First-principles data

r2SCAN gives the (11-20) face of ScAgGa (P63/mmc) (8.9 Å thin film) a mean density of states in a window of roughly ±0.2 eV centred on EF of 0.675 states/eV per atom.
vdW-DF-cx gives Ba substituting for Y in LaYP2 (P4/mmm) (1 in 8) (remark: doubtful: it includes the strain energy of another functional's geometry) a substitution energy of 1.8 eV.
PBEsol gives the (110) face of Sc4PS4 (I4/m) (5.8 Å thin film) a surface formation energy of 1.2 J/m2.
PET-MAD-S 1.6 (machine-learned potential) predicts that HfTiNbPd (P4mm) has a shear modulus (VRH average) of 40.09 GPa, a modulus of elasticity (Hill average) of 109.1 GPa, a C11 of 166.9 GPa, a C12 of 130.8 GPa, a C13 of 106.2 GPa and a C33 of 163.3 GPa.
PBEsol predicts that the (11-20) surface of Zr2C (R-3m) (6.6 Å film) has a surface formation energy of 2.6 J/m2.
HSE06 predicts that iron replacing gallium (Fe_Ga) (site 1 of 2) in InGa2AlAs4 (Pmm2) (substitution level 1/8) (remark: doubtful: it includes the strain energy of another functional's geometry) has a substitution energy of 1.3 eV.
r2SCAN gives As substituting for P (site 7 of 7) in In4Ga3P7 (R3m) (1 in 21) a cell parameter a of 4.043 Å, a cell length c of 69.68 Å, a ⟨d⟩ from the doped site to its 4 NNs of 2.583 Å and a per-atom volume change ΔV/V0 of 0.504 %.
r2SCAN+rVV10 predicts that the (11-20) face of CoCu2Al4 (R-3m) (6.9 Å thin film) has a mean density of states in a window of roughly ±0.2 eV centred on EF of 0.468 states/eV per atom, a spin polarisation of the electronic states near the Fermi level of -15.85 % and a maximum atom-resolved spin moment of 1.668 Bohr magnetons.
r2SCAN predicts that Ti3AlC (R-3m) has a cell parameter a of 5.894 Å and a cell length c of 7.216 Å.
LDA gives the (100) face of Sn4GeTe5 (I4) (4.9 Å thin film) (remark: doubtful: it includes the strain energy of another functional's geometry) a surface formation energy of 0.4 J/m2.
HSE12s gives the (110) surface of Fe5Pt4Pd (P2/m) (6.9 Å film) a magnetic moment of 1.9 μ_B/atom.
PBE0-1/3 predicts that Ba3P2S8 (barium tetrathiophosphate) (P-3m1) has an optical transition energy (median) of 9.260 eV.
r2SCAN predicts that the (110) face of MgScHfFe (P4mm) (8.6 Å thin film) has an electron work function of 3.8 eV.
PBEsol gives BaPdNiO4 (Imma) (remark: doubtful: the moment doesn't fit the electron count, so bands are partly filled on this k-mesh) a maximum atom-resolved spin moment of 1.423 Bohr magnetons.
r2SCAN predicts that phosphorus replacing selenium (P_Se) in Zn3SSeTe (Imm2) (substitution level 1/5) has a cell parameter a of 4.055 Å, a length of lattice vector b of 3.971 Å, a cell length c of 17.31 Å, a ⟨d⟩ from the doped site to its 4 NNs of 2.294 Å and a per-atom volume change ΔV/V0 of -0.974 %.
HSE06 gives the (11-20) face of RuNi2Cu2 (R-3m) (5.1 Å thin film) (remark: doubtful: it includes the strain energy of another functional's geometry) a surface formation energy of 2.2 J/m2.
LDA predicts that In4GaAsSb4 (Imm2) (remark: doubtful: it includes the strain energy of another functional's geometry) has an E_f of -0.1 eV/atom.
PET-OMat-S (machine-learned potential) gives MgCe2Ni2 (P4/mbm) a volume of 20 Å³/atom.
HSE06 predicts that Sc5HfZn6 (Cmmm) has a mean density of states in a window of roughly ±0.4 eV centred on EF of 0.563 states/eV per atom.
r2SCAN+SOC predicts that Sr substituting for La in LaNi2In (P63/mmc) (1 in 8) has a mean density of states in a window of roughly ±0.4 eV centred on EF of 0.680 states/eV per atom.
r2SCAN predicts that a neutral vacancy on the boron sublattice (V_B) in Zr3InB (Pm-3m) (supercell of 35 atoms) has an average outward breathing displacement of the defect's nearest neighbours of -0.037 Å and a largest atomic shift in the host crystal of 0.040 Å.
r2SCAN gives bismuth replacing tin (Bi_Sn) in ZnAl2SnN4 (Pm) (substitution level 1/4) a calculated widest band gap in the vicinity of the Fermi level of 0.764 eV and a calculated energy gap between occupied and unoccupied states of 0.197 eV.
HSE12+SOC gives the (001) face of La2PtN2 (I4/mmm) (12.6 Å thin film) an ionization potential of 2.8 eV.
optB88-vdW gives LaRu2Sb2 (P4/nmm) a mean density of states in a window of roughly ±0.4 eV centred on EF of 0.664 states/eV per atom.